Calculations on PtSnS4 [R-3m, #166] with r2SCAN+rVV10 yield a net spin moment of 0.0 μB per atom.
Calculations on ScCrTeO6 [P-31c, #163] with r2SCAN+U yield a bulk elastic modulus of 179 GPa.
With HSE06, we obtain for PbRh2O4 [P21/m, #11] a calculated minimum direct band gap of 2.34 eV.
Calculations on the (20-1) surface of Bi2Sn3Te6 [C2/m] with r2SCAN+rVV10 yield a surface energy γ of 0.3 J/m2.
Calculations on CaCu2SnO4 [C2/m, #12] (temperature: 300) with Boltzmann equation in PET-MAD, on a structure that the potential relaxed and DFT didn't yield a directionally averaged lattice contribution to the thermal conductivity at 300 K (MLFF + BTE) of 14.02 W m⁻¹ K⁻¹, an isotopically pure mean κL at 300 K (MLIP, BTE) of 14.35 W m⁻¹ K⁻¹, a MLIP-BTE average phonon linewidth normalized by frequency at 300 K of 1.60 %, a fractional contribution of the wave-like channel to κph at T = 300 K from the BTE using a machine-learning potential (MLP) of 1.00 %, a relative contribution of four-phonon processes to the scattering of heat-carrying modes at 300 K, from the Boltzmann transport equation with a machine-learned potential of 14.0 % and a phonon mean free path at 50% cumulative lattice thermal conductivity at 300 K (BTE, machine-learning potential) of 93.0 nm.
Calculations on InSbS [C2/m, #12] with r2SCAN+rVV10 yield an elastic shear modulus of 11 GPa and a Young's modulus of 28 GPa.
Calculations on TlInGaI3 [P21/m, #11] (start: r²SCAN) with GW (G0W0 from r2SCAN) yield a calculated energy gap of 2.6 eV.
With DD-r2SCANH with spin-orbit coupling, we obtain for LuZnPO [R-3m, #166] an offset of the lowest direct gap above the band gap computed with DD-r²SCANH of 0.06 eV.